Simulation summary

## hexagonal Hf₂ZnC (P6₃/mmc)
hybrid DFT (HSE06) results
density of states within about 0.2 eV of the Fermi level: 0.379 states/eV per atom

## tetragonal Sc₃Ru₂Ir (P4/mmm), keeping the Sc₃Ru₂Ni lattice
DFT-LDA results
density of states within about 0.2 eV of the Fermi level: 0.534 states/eV per atom

## tetragonal Ge₂SiC (P-4m2), under uniaxial strain of +2.25% in the [110] direction
TASK results
density of states within about 0.2 eV of the Fermi level: 0.023 states/eV per atom

## orthorhombic V₃Cr (Immm)
HISS results
remark: doubtful: it relaxed to a cell whose proportions differ from the given one's by over 8%
density of states within about 0.2 eV of the Fermi level: 0.620 states/eV per atom
mean Fermi velocity: 4.334 10⁵ m/s

## tetragonal ScZrSi₂As₂ (P4mm)
DFT (r2SCAN) results
density of states within about 0.2 eV of the Fermi level: 0.500 states/eV per atom

## Heusler ZrNi2In (Fm-3m)
hybrid DFT (HSE06) results
density of states within about 0.2 eV of the Fermi level: 0.584 states/eV per atom
mean Fermi velocity: 4.400 10⁵ m/s

## SrCaAu2 (Amm2)
BEEF-vdW results
density of states within about 0.2 eV of the Fermi level: 0.636 states/eV per atom
mean Fermi velocity: 5.020 10⁵ m/s

## Pt2ZrS4Te2 (P3m1)
rVV10 results
density of states within about 0.2 eV of the Fermi level: 0.217 states/eV per atom
shear modulus (Hill average): 26.88 GPa
Young's modulus (Hill average): 66.89 GPa
elastic constant C11: 129.2 GPa
elastic constant C12: 36.40 GPa
elastic constant C13: 22.80 GPa

## orthorhombic NbRu₃RhAl₃ (Amm2)
optB88-vdW results
density of states within about 0.2 eV of the Fermi level: 0.312 states/eV per atom

## monoclinic KAgBiCl₆ (C2)
hybrid DFT (HSE06) results
remark: doubtful: the average over energy may be far from the value at the Fermi level itself, and can even change the other way
density of states within about 0.2 eV of the Fermi level: 0.589 states/eV per atom

## rhombohedral Ag₅Sn (R32), keeping the Pd₅Sn lattice
DFT-LDA results
density of states within about 0.2 eV of the Fermi level: 0.239 states/eV per atom

## Hf₂SnN MAX phase
MS-B86bl results
density of states within about 0.2 eV of the Fermi level: 0.371 states/eV per atom

## tetragonal SrNi₂B₂N (I4/mmm), keeping the SrRh₂B₂N lattice
DFT (r2SCAN) results
density of states within about 0.2 eV of the Fermi level: 0.536 states/eV per atom
Drude plasma energy (mean over directions): 4.370 eV
Drude plasma energy (in the basal plane): 4.610 eV
Drude plasma energy (along c): 3.846 eV
resistivity times mean free path, ρλ (mean over directions): 11.14 10⁻¹⁶ Ω m²
resistivity times mean free path, ρλ (in the basal plane): 9.877 10⁻¹⁶ Ω m²

## WN (P-62m)
DFT-LDA results
density of states within about 0.2 eV of the Fermi level: 0.832 states/eV per atom

## tetragonal Pd₃Hg (I4/mmm), keeping the Pd₃In lattice
r2SCAN-L results
density of states within about 0.2 eV of the Fermi level: 0.970 states/eV per atom
mean Fermi velocity: 2.010 10⁵ m/s

## tetragonal Ti₄CuAg (P4/mmm), keeping the Ti₄AuAg lattice
DFT-LDA results
density of states within about 0.2 eV of the Fermi level: 0.707 states/eV per atom